Computed values

amorphous SiO2 with 4.1 OH per nm², reaction [C4H10O2Si]H* + Hf(NMe2)4 → [C4H10O2Si]Hf(NMe2)3* + HNMe2 (Hf(NMe2)4 = tetrakis(dimethylamido)hafnium) at a full inhibitor layer of butyltrihydroxysilane (bound by Si(nBu)(OH)3 + H* → SiC4H11O2* + H2O; 2.8 per nm²), less one molecule per cell,, 1.45 nm² cell, gas at 10 Pa; transition-state theory on optB88-vdW//r²SCAN+rVV10 (remark: not checked against measurements; from a constrained structure, not a true saddle; one patch of a glass that a learned potential made; the slab has a lower form; with estimated vibrations); base-10 logarithm of the per-site net rate in s⁻¹ at 150 °C, assuming no competing reactions 4.1; base-10 logarithm of the per-site net rate in s⁻¹ at 250 °C, assuming no competing reactions 4.1; base-10 logarithm of the per-site net rate in s⁻¹ at 350 °C, assuming no competing reactions 4.0
β-Si3N4(0001) with 6.0 OH and 6.0 NH per nm², reaction O-H* + RuCpEt(CO)2 → O-RuEt(CO)2* + CpH (RuCpEt(CO)2 = dicarbonyl(cyclopentadienyl)(ethyl)ruthenium), 1.50 nm² cell, gas at 10 Pa; transition-state theory on HSE06-D3(BJ)//r²SCAN+rVV10 (remark: r2SCAN+rVV10 missed its lab check on sticking probabilities; the slab has a lower form; with estimated vibrations); base-10 logarithm of the per-site net rate in s⁻¹ at 150 °C, assuming no competing reactions -12.9; base-10 logarithm of the per-site net rate in s⁻¹ at 250 °C, assuming no competing reactions -10.5; base-10 logarithm of the per-site net rate in s⁻¹ at 350 °C, assuming no competing reactions -8.9; base-10 logarithm of the per-site net rate in s⁻¹ at 450 °C, assuming no competing reactions -7.8
clean (0001) facet of Ru, reaction Hf(NMe2)4 → C8H23HfN4* + H* (by C-H scission; Hf(NMe2)4 = tetrakis(dimethylamido)hafnium) at a full inhibitor layer of isopropanol (bound by iPrOH → C3H7O* + ½ H2; 3.8 per nm²), less one molecule per cell,, 1.57 nm² supercell, gas pressure 10 Pa; transition-state theory on r²SCAN+rVV10 (remark: not checked against measurements; assumes that the H is carried off; no path to this product was searched; the inhibitors move aside, over an unknown barrier; with estimated vibrations); base-10 logarithm of the per-site net rate in s⁻¹ at 150 °C, assuming no competing reactions 0.4; base-10 logarithm of the per-site net rate in s⁻¹ at 250 °C, assuming no competing reactions -1.0; base-10 logarithm of the per-site net rate in s⁻¹ at 350 °C, assuming no competing reactions -1.9
bare W(110), reaction HfCp2Cl2 → C10H9Cl2Hf* + H* (by C-H scission; HfCp2Cl2 = dichlorobis(cyclopentadienyl)hafnium) at a full inhibitor layer of bis(dimethylamino)dimethylsilane (bound by SiMe2(NMe2)2 → SiC4H12N* + C2H6N*; 1.3 per nm²), 1.48 nm² cell, gas at 10 Pa; transition-state theory on r²SCAN+rVV10 (remark: not checked against measurements; assumes that the H is carried off; the inhibitors move aside, over an unknown barrier; with estimated vibrations); base-10 logarithm of the per-site net rate in s⁻¹ at 150 °C, assuming no competing reactions -12.1; base-10 logarithm of the per-site net rate in s⁻¹ at 250 °C, assuming no competing reactions -10.2; base-10 logarithm of the per-site net rate in s⁻¹ at 350 °C, assuming no competing reactions -8.8